Calculated properties

- ordered AlAs0.5Sb0.5 (R3m, rhombohedral), biaxial ε∥ = +2%, (11-20) plane: DFT (PBE) energy relative to the unstrained structure 7.643 meV per atom, ⟨σ∥⟩ (tension positive) 2.311 GPa
- chalcopyrite AgInS2 (I-42d, tetragonal), biaxial ε∥ = +3%, (110) plane: PET-OMat-S (machine-learned potential) energy relative to the unstrained structure 11.37 meV per atom, ⟨σ∥⟩ (tension positive) 2.398 GPa
- antifluorite Mg2Pb, biaxial ε∥ = +0.75%, (001) plane: DFT (PBE) energy relative to the unstrained structure 0.605 meV per atom, ⟨σ∥⟩ (tension positive) 0.439 GPa
- Li2RhGa (F-43m), -1.5% biaxial strain in the (001) plane: DFT (PBEsol) (remark: doubtful) energy relative to the unstrained structure 2.080 meV per atom